crystal  symmetry  case  method  remark  vacuum work function [eV]
monoclinic In5Sn2 intermetallic  #12  (001) face, 7.4 Å film  HSE06  -  4.07
hexagonal VCo3 intermetallic  #194  (0001) face, 18.0 Å film  PBEsol  doubtful  5.15
tetragonal Nb4SiBi2(100)  #140  10.5 Å film  r²SCAN+SOC  -  4.21
tetragonal HfTiNbSn intermetallic  #99  (110) face, 4.9 Å film  PBEsol  -  4.46
rhombohedral ScZr2Rh4Zn intermetallic  #166  (11-20) face, 6.7 Å film  PBEsol  -  4.22
tetragonal WPtAu intermetallic  #129  (100) face, 6.9 Å film  r2SCAN  -  4.83
rhombohedral scandium monoxide(11-20)  #166  9.8 Å film  r²SCAN+D3(BJ)-ATM  -  2.71
tetragonal TiVAl2 intermetallic  #123  (110) face, 3.8 Å film  r2SCAN  -  4.07
CrB-type strontium monogermanide(001)  #63  10.3 Å film  vdW-DF3-opt2  -  3.18
trigonal TiMo2 intermetallic  #164  (0001) face, 8.3 Å film  r²SCAN+rVV10+SOC  -  3.88
tetragonal yttrium zinc rhodium germanide (YZnRhGe2)  #119  (100) face, 4.0 Å film  rMS-RPBEl  -  3.80
L12 TiAl3  Pm-3m  (111) surface, 6.8 Å film  HSE06  -  4.54
GdHg intermetallic  -  (110) surface slab, about 13 Å thick, with Lu for the outermost Gd  PBEsol  -  3.80
tetragonal V4W3Mn intermetallic  #123  (110) face, 6.4 Å film  HSE06  -  4.97
monoclinic Au2Cu3Al2 intermetallic  #12  (001) face, 6.3 Å film  r2SCAN  -  4.32
zirconium nickel antimonide (Zr2Ni2Sb)  -  (100) surface slab, about 10 Å thick (on the ordered crystal's own axes), with Cu for the outermost Ni  HSE06  -  3.72